O vacancy with added Cl near the amorphous HfO2/amorphous In2O3 interface, 2.0 Å from interface 1 on the amorphous HfO2 side by HSE06 hybrid DFT (remark: one site in one model; shallow levels aren't counted; includes a wider rearrangement of the stack) -> stable defect charge at EF − EV = 0, with EV that of a-In2O3 3 e, stable defect charge for the Fermi level at the bottom of the conduction band of amorphous In2O3 1 e